crystal, symmetry, system, theory, remark, surface formation energy [J/m2], measured
Sc3Al2N5, Immm, "(001) surface, 22.8 Å film", DFT-PBE, doubtful: it includes the strain energy of another functional's geometry, 2.65, -
zinc-blende GaAs (110), -, 12.2 Å film, DFT-PBEsol, doubtful: it includes the strain energy of another functional's geometry, 0.72, "surface energy 0.76 J/m² (single crystal, (110) face, double cantilever beam)"